Simulation summary

We ran transition-state theory on r²SCAN+rVV10 on a single HF molecule on a free-standing h-BN monolayer with a pore formed by removing one six-membered ring and passivating each of the 6 edge atoms with one H (remark: not checked against measurements; rough, by a factor of ten or more; no tunnelling) and found that its common logarithm of the passage rate in s⁻¹ through one opening from gas at 1 bar and 25 °C is -3.2, its decadic logarithm of the pre-exponential factor for sheet penetration (s⁻¹ per opening, free-gas reference at 1 bar, 25 °C) is 4.6, its common logarithm of the passage rate in s⁻¹ through one opening from gas at 1 bar and 400 °C is 1.5 and its decadic logarithm of the pre-exponential factor for sheet penetration (s⁻¹ per opening, free-gas reference at 1 bar, 400 °C) is 4.9.
We ran transition-state theory on r²SCAN+rVV10 on one CH4 molecule on free-standing single-layer graphene with one N-substituted nanopore (six C atoms of one ring removed, 6 edge C → N) (remark: not checked against measurements; the molecule can also react with the sheet; rough, by a factor of ten or more; no tunnelling) and found that its common logarithm of the passage rate in s⁻¹ through one opening from gas at 1 bar and 25 °C is -16.1, its decadic logarithm of the pre-exponential factor for sheet penetration (s⁻¹ per opening, free-gas reference at 1 bar, 25 °C) is 4.1, its common logarithm of the passage rate in s⁻¹ through one opening from gas at 1 bar and 400 °C is -3.8 and its decadic logarithm of the pre-exponential factor for sheet penetration (s⁻¹ per opening, free-gas reference at 1 bar, 400 °C) is 5.1.
When one selenium atom on free-standing single-layer hexagonal BN containing a single boron vacancy is calculated with transition-state theory on HSE06-D3(BJ) on r²SCAN+rVV10 geometries (remark: not checked against measurements; only between two bound sites, not for getting free; leaving the opening costs more; rough, by a factor of ten or more; no tunnelling), the log10 of the hopping rate in 1/s over the barrier through the sheet, from the landing position at 25 °C is -44.7 and the log10 of the hopping rate in 1/s over the barrier through the sheet, from the landing position at 400 °C is -12.7.
When N2/SiO2 (single molecule on a pristine free-standing hexagonal bilayer) is calculated with transition-state theory on HSE06-D3(BJ) on r²SCAN+rVV10 geometries (remark: not checked against measurements; rough, by a factor of ten or more; no tunnelling), the common logarithm of the passage rate in s⁻¹ through one opening from gas at 1 bar and 25 °C is -10.0 and the common logarithm of the passage rate in s⁻¹ through one opening from gas at 1 bar and 400 °C is -1.6.
When one Ar atom on free-standing graphene with a ten-atom hole (two fused rings) whose 8 rim atoms each carry one H is calculated with transition-state theory on HSE06-D3(BJ) on r²SCAN+rVV10 geometries (remark: not checked against measurements; rough, by a factor of ten or more; no tunnelling), the common logarithm of the passage rate in s⁻¹ through one opening from gas at 1 bar and 25 °C is -0.5 and the common logarithm of the passage rate in s⁻¹ through one opening from gas at 1 bar and 400 °C is 3.4.
When one H atom on free-standing pristine monolayer h-BN is calculated with transition-state theory on HSE06-D3(BJ) on r²SCAN+rVV10 geometries (remark: not checked against measurements; bonds of the sheet break open; the atom probably desorbs more easily than it passes; rough, by a factor of ten or more; no tunnelling), the log10 of the hopping rate in 1/s over the barrier through the sheet, from the landing position at 25 °C is -46.0 and the log10 of the hopping rate in 1/s over the barrier through the sheet, from the landing position at 400 °C is -14.1.
We ran transition-state theory on rev-vdW-DF2 on r²SCAN+rVV10 geometries on one Br atom on free-standing monolayer h-BN with a divacancy (remark: not checked against measurements; bonds of the sheet break open; only between two bound sites, not for getting free; leaving the opening costs more; rough, by a factor of ten or more; no tunnelling) and found that its log10 of the hopping rate in 1/s over the barrier through the sheet, from the landing position at 25 °C is 0.0 and its log10 of the hopping rate in 1/s over the barrier through the sheet, from the landing position at 400 °C is 6.8.
When a single F atom interacting with a free-standing graphene sheet with one C vacancy is calculated with transition-state theory on r²SCAN+rVV10 (remark: not checked against measurements; only between two bound sites, not for getting free; rough, by a factor of ten or more; no tunnelling), the log10 of the hopping rate in 1/s over the barrier through the sheet, from the landing position at 25 °C is -33.4, the log10 of the prefactor for crossing the barrier through the sheet in s⁻¹ (from where it lands, 25 °C) is 12.9, the log10 of the hopping rate in 1/s over the barrier through the sheet, from the landing position at 400 °C is -7.6 and the log10 of the prefactor for crossing the barrier through the sheet in s⁻¹ (from where it lands, 400 °C) is 12.9.
When one Ar atom on free-standing monolayer h-BN with a divacancy is calculated with transition-state theory on HSE06-D3(BJ) on r²SCAN+rVV10 geometries (remark: not checked against measurements; bonds of the sheet break open; rough, by a factor of ten or more; no tunnelling), the common logarithm of the passage rate in s⁻¹ through one opening from gas at 1 bar and 25 °C is -40.8 and the common logarithm of the passage rate in s⁻¹ through one opening from gas at 1 bar and 400 °C is -14.9.
When one phosphorus atom on free-standing single-layer hexagonal BN containing a single boron vacancy is calculated with transition-state theory on rev-vdW-DF2 on r²SCAN+rVV10 geometries (remark: not checked against measurements; only between two bound sites, not for getting free; leaving the opening costs more; rough, by a factor of ten or more; no tunnelling), the log10 of the hopping rate in 1/s over the barrier through the sheet, from the landing position at 25 °C is -59.6 and the log10 of the hopping rate in 1/s over the barrier through the sheet, from the landing position at 400 °C is -19.2.
We ran transition-state theory on r²SCAN+rVV10 on one Ne atom on free-standing monolayer h-BN with a single N vacancy (the relaxed defect's two sides differ, and one is called the upper) (remark: not checked against measurements; rough, by a factor of ten or more; no tunnelling) and found that its common logarithm of the passage rate in s⁻¹ through one opening from gas at 1 bar and 25 °C is -96.3, its decadic logarithm of the pre-exponential factor for sheet penetration (s⁻¹ per opening, free-gas reference at 1 bar, 25 °C) is 5.3, its common logarithm of the passage rate in s⁻¹ through one opening from gas at 1 bar and 400 °C is -39.3 and its decadic logarithm of the pre-exponential factor for sheet penetration (s⁻¹ per opening, free-gas reference at 1 bar, 400 °C) is 5.7.
We ran transition-state theory on HSE06-D3(BJ) on r²SCAN+rVV10 geometries on one Kr atom on free-standing graphene with a six-atom hole (one ring) (remark: not checked against measurements; rough, by a factor of ten or more; no tunnelling) and found that its common logarithm of the passage rate in s⁻¹ through one opening from gas at 1 bar and 25 °C is -1.7 and its common logarithm of the passage rate in s⁻¹ through one opening from gas at 1 bar and 400 °C is 2.7.
When a single Se atom on free-standing single-layer 1H-WS2 with a monovacancy in the upper S plane is calculated with transition-state theory on HSE06-D3(BJ) on r²SCAN+rVV10 geometries (remark: not checked against measurements; bonds of the sheet break open; the guest pulls one of the sheet's atoms from its place; the atom probably desorbs more easily than it passes; rough, by a factor of ten or more; no tunnelling), the log10 of the rate of crossing the barrier through the sheet in s⁻¹ (from where it lands from above, 25 °C) is -133.8 and the log10 of the rate of crossing the barrier through the sheet in s⁻¹ (from where it lands from above, 400 °C) is -52.3.
We ran transition-state theory on HSE06-D3(BJ) on r²SCAN+rVV10 geometries on one Xe atom on free-standing monolayer h-BN with a ten-atom hole (two fused rings) whose 8 rim atoms each carry one H (the relaxed defect's two sides differ, and one is called the upper) (remark: not checked against measurements; rough, by a factor of ten or more; no tunnelling) and found that its common logarithm of the passage rate in s⁻¹ through one opening from gas at 1 bar and 25 °C is -5.7 and its common logarithm of the passage rate in s⁻¹ through one opening from gas at 1 bar and 400 °C is 0.9.
We ran transition-state theory on r²SCAN+rVV10 on one He atom on free-standing monolayer 1H-WSe2 with two Se vacancies, one in each face and as close as they can be (remark: not checked against measurements; bonds of the sheet break open; rough, by a factor of ten or more; no tunnelling) and found that its common logarithm of the passage rate in s⁻¹ through one opening from gas at 1 bar and 25 °C is -64.2, its decadic logarithm of the pre-exponential factor for sheet penetration (s⁻¹ per opening, free-gas reference at 1 bar, 25 °C) is 5.8, its common logarithm of the passage rate in s⁻¹ through one opening from gas at 1 bar and 400 °C is -24.7 and its decadic logarithm of the pre-exponential factor for sheet penetration (s⁻¹ per opening, free-gas reference at 1 bar, 400 °C) is 6.3.
We ran transition-state theory on RPBE-D3(0) on r²SCAN+rVV10 geometries on one He atom on free-standing pristine monolayer 1T-PtSe2 (remark: not checked against measurements; bonds of the sheet break open; rough, by a factor of ten or more; no tunnelling) and found that its common logarithm of the passage rate in s⁻¹ through one opening from gas at 1 bar and 25 °C is -64.1 and its common logarithm of the passage rate in s⁻¹ through one opening from gas at 1 bar and 400 °C is -24.7.